Simulation summary

Ca5In2Bi6 [Pbam], elements: Bi and In / r2SCAN+rVV10 / lowest Bi–In antisite pair formation energy 1.16 eV